Computed values

| formula | symmetry | functional | result |
|---|---|---|---|
| Y2CuZn2 | C2/m | r2SCAN | unscreened free-electron (Drude) plasma energy 2.93 eV; lowest of the three principal unscreened plasma energies 2.39 eV; energy of the lowest plasmon mode 12.80 eV; −ε′/ε″ (633 nm) 0.67; fraction of incident sunlight absorbed by an opaque specimen 37 %; fraction of daylight transmitted by a 10-nm-thick film 35 % |
| Al$_{2}$CuNi$_{3}$Ti$_{2}$ | #156 | r2SCAN | unscreened free-electron (Drude) plasma energy 3.04 eV; lowest of the three principal unscreened plasma energies 1.80 eV; energy of the lowest plasmon mode 15.54 eV; fraction of incident sunlight absorbed by an opaque specimen 47 %; fraction of daylight transmitted by a 10-nm-thick film 17 %; hyperbolic bandwidth 0.00 eV |
| Cu$_{5}$Sr | #216 | r2SCAN | unscreened free-electron (Drude) plasma energy 4.47 eV; energy of the lowest plasmon mode 9.34 eV; −ε′/ε″ (633 nm) 0.44; fraction of incident sunlight absorbed by an opaque specimen 34 %; fraction of daylight transmitted by a 10-nm-thick film 31 %; absorptive part ε$_{2}$ of the interband dielectric function averaged from 800 to 2500 nm 37 |
| Cu$_{2}$NiMn | #139 | r2SCAN | unscreened free-electron (Drude) plasma energy 6.16 eV; lowest of the three principal unscreened plasma energies 5.96 eV; energy of the lowest plasmon mode 11.35 eV; −ε′/ε″ (633 nm) 0.00; fraction of incident sunlight absorbed by an opaque specimen 39 %; fraction of daylight transmitted by a 10-nm-thick film 22 % |